Simulation summary

## B3 magnesia
r²SCAN, Reuss's bound at 300 K results
r2SCAN Reuss-averaged bulk modulus at room temperature: 121.1 GPa
measured: MgO (phase not stated): bulk modulus = 165.6 GPa (100 K, isothermal)

## rhombohedral Bi₂Hg₅ in R-3m, #166
r²SCAN+rVV10 results
net spin moment: 0.00 Bohr magnetons per atom

## trigonal sodium lutetium fluoride (NaLuF₄) in P3, #143
r²SCAN results
remark: without LO-TO splitting
highest phonon wavenumber at q = 0 (without LO–TO splitting): 461 cm⁻¹

## cubic IrTe₃ in Im-3, #204
r²SCAN+rVV10 results
mean atomic volume: 27.8 A^3/atom

## triclinic Ga₁₈CdP₁₈S in P1, #1
r²SCANh results
remark: without LO-TO splitting
highest phonon wavenumber at q = 0 (without LO–TO splitting): 404 cm⁻¹

## trigonal lanthanum oxytelluride (La₂O₂Te) in P-3m1, #164
HSE06 results
calculated direct band gap: 2.14 eV
calculated Eg (with SOC): 1.73 eV
ρ_calc: 6.48 g/cc
energy relative to competing phases: 108 meV atom⁻¹

## tetragonal Ta₂ZrN in P4/nmm, #129
the Boltzmann equation for a metal (on r²SCAN's electron-phonon coupling, with PBEsol's spin-orbit correction) results
conduction-electron mean free path at room temperature calculated with r2SCAN plus any correction for spin-orbit interaction: 3.6 nm
ρph(300 K): 38.31 uOhm cm
r2SCAN square-wire resistivity ρ (w = 8 nm, T = 300 K, any SOC correction included): 47.7 uOhm cm
Drude momentum relaxation time of electrons at room temperature in r2SCAN, with any spin-orbit coupling correction included: 7.2 fs
maximum-to-minimum directional resistivity ratio from r2SCAN with any spin-orbit coupling correction: 1.53
phonon-limited resistivity at room temperature along the most conductive direction (r2SCAN, with any spin-orbit correction): 33.88 uOhm cm

## Zn2GaPN4 in I-4
r²SCANh results
heat of formation: -0.62 eV per atom

## tetragonal Sn₂TiO₄ in P4₂/mbc, #135, (100) face
r²SCAN results
surface energy per unit area: 0.29 J/m^2

## monoclinic Ag₂Ni₂Mn₃FePd₂P₆O₂₄ in C2, #5
r²SCAN+U results
net spin moment: 0.00 Bohr magnetons per atom

## tetragonal CoNb₇Ti₂Hf₂ in P4/mmm, #123
r²SCAN results
mean atomic volume: 17.8 A^3/atom

## trigonal Ga₂InNi₃ in P-3m1, #164
r²SCAN results
shear modulus of elasticity: 53 GPa
elastic modulus: 141 GPa